Task: estimate the r2SCAN result for Co4P6N12O (I-43m) (remark: not the ground state; doubtful).
Answer: hole mass (harmonic mean over directions) 5.361 m_e

Task: estimate the PBEsol result for KScSiSe2S2 (P21).
Answer: hole mass (harmonic mean over directions) 1.215 m_e

Task: estimate the PBEsol result for a 2D slab of YI3 (on the lattice of NpI3).
Answer: hole mass (harmonic mean over directions) 0.676 m_e

Task: estimate the TASK result for Ir2BiAsS2 (P21).
Answer: hole mass (harmonic mean over directions) 0.438 m_e

Task: estimate the GLLB-SC result for triclinic C12H14Cl4N4O2Pt (P-1) (remark: doubtful).
Answer: hole mass (harmonic mean over directions) 4.847 m_e

Q: What does r2SCAN give for LiAgIn2Se4 (I-4)?
A: The hole mass (harmonic mean over directions) is 0.452 m_e, the shear modulus (Hill average) is 14.23 GPa, the Young's modulus (Hill average) is 38.24 GPa, the elastic constant C11 is 51.14 GPa and the elastic constant C12 is 33.65 GPa.

Task: estimate the LDA result for BaPbTeO6 (P312) (remark: doubtful).
Answer: hole mass (harmonic mean over directions) 5.053 m_e

Task: estimate the r2SCAN result for rhombohedral Ba2SrTa2O8 (R-3m) (on the lattice of Ba2SrV2O8).
Answer: hole mass (harmonic mean over directions) 2.596 m_e

Q: What does PBEsol give for tetragonal CsNa2SbSe4 (I-42m) (+0.8% uniaxial strain along [100])?
A: The hole mass (harmonic mean over directions) is 1.832 m_e, the energy relative to the unstrained cell is 0.209 meV/atom and the uniaxial stress, positive in tension is 0.217 GPa.

Task: estimate the TPSS result for tetragonal Ga8P7Sb (I-42m) (+1.6% biaxial strain in the (001) plane).
Answer: hole mass (harmonic mean over directions) 0.192 m_e

Task: estimate the TM result for hexagonal MgZrTe2 (P6_3/mmc) (at 0.5 GPa) (remark: doubtful: the gap is so narrow that the bands may be inverted).
Answer: hole mass (harmonic mean over directions) 0.669 m_e

Task: estimate the r2SCAN result for monoclinic BaSF (C2/m) (remark: doubtful).
Answer: hole mass (harmonic mean over directions) 2.686 m_e

Task: estimate the LDA result for monoclinic LiTlBr2Cl2 (Cm) (remark: doubtful).
Answer: hole mass (harmonic mean over directions) 1.999 m_e

Q: What does TASK give for monoclinic K4Pt2Te3Se (Cm) (+0.8% biaxial strain in the (100) plane) (remark: doubtful)?
A: The hole mass (harmonic mean over directions) is 1.553 m_e.

Q: What does HSE06 give for monoclinic BaHfSb2O8 (C2/m) (+1.5% biaxial strain in the (001) plane, other dimensions held) (remark: doubtful)?
A: The hole mass (harmonic mean over directions) is 4.261 m_e.

Task: estimate the r²SCAN+D3(BJ) result for triclinic C18H12Br4 (P-1) (+2.4% biaxial strain in the (001) plane, other dimensions held) (remark: doubtful).
Answer: hole mass (harmonic mean over directions) 0.634 m_e